First-principles data

| Formula | System | Functional | Remark | Result |
|---|---|---|---|---|
| SnSSe (S-Sn-Se from the bottom) on PtSe2 bilayer midway between AbC AcB and AbC BaC stacking | sites lettered from the bottom, anions in capitals, strained to a common lattice | r2SCAN+rVV10 | not checked against measurements | total energy relative to the AbC AcB stacking 11.82 meV per unit cell; vertical separation between the closest atomic planes of neighboring layers 3.176 angstrom; potential step ΔV (upper minus lower vacuum) 335.2 mV |
| antiparallel bilayer of CdI2-type ZnCl2 on HfS2 with its upper layer shifted 7/12 of the cell's long diagonal from AbC CbA stacking | sites lettered from the bottom, anions in capitals, strained to a common lattice, AbC AcB is at 1/3 | r2SCAN+rVV10 | not checked against measurements | total energy relative to the AbC AcB stacking 12.34 meV per unit cell; vertical separation between the closest atomic planes of neighboring layers 3.177 angstrom; potential step ΔV (upper minus lower vacuum) 61.4 mV |
| van der Waals heterobilayer of ZnBr2 (CdI2 structure) on SnS2, antiparallel, in AbC BaC stacking | sites lettered from the bottom, anions in capitals, strained to a common lattice | HSE06-D3(BJ) on r2SCAN+rVV10 geometries | not checked against measurements; sensitive to the layer spacing, which this method didn't relax | total energy relative to the AbC AcB stacking 1.32 meV per unit cell |
| ZrSSe on HfSe2 with the Se plane at the interface (Se-Zr-S upward), AbC CbA stacking | sites lettered from the bottom, anions in capitals, strained to a common lattice | optB86b-vdW | not checked against measurements; sensitive to the choice of valence shells | total energy relative to the AbC AcB stacking 69.76 meV per unit cell; vertical separation between the closest atomic planes of neighboring layers 3.613 angstrom |